DFT results

[HSEsol] GdAg15Al7[BO3(OH)](BO4)7 (space group No. 1): calculated electronic band gap = 2.36 eV
[HSE06 hybrid DFT] Ir5PtIn3GeS4 (space group No. 3): calculated electronic band gap = 0.40 eV
[HSE06 hybrid DFT] K3CuS2 (space group No. 167): calculated electronic band gap = 3.38 eV
[HSE06 hybrid DFT] radium oxide (RaO) (space group No. 194): calculated electronic band gap = 2.46 eV